[r2SCAN+rVV10] a free-standing (101) film of 8 cation layers cut from polar orthorhombic (Pca21) Hf0.5Zr0.5O2, polar axis c, Hf and Zr in alternate planes, 1×2 cell, with 1 × (F⁻ added on the positive face and O replaced by F on the negative face) per 74 Å² cell (remark: not checked against measurements; includes the effect of the field from its faces' net charge): excess normal force per unit width per face along the 5.04 Å cell edge (positive in tension) = -2.48 N/m, excess in-plane normal force per unit width per face perpendicular to the 5.04 Å cell edge (positive in tension) = 2.45 N/m, per-face excess shear stress magnitude along the 5.04 Å cell vector = 0.02 N/m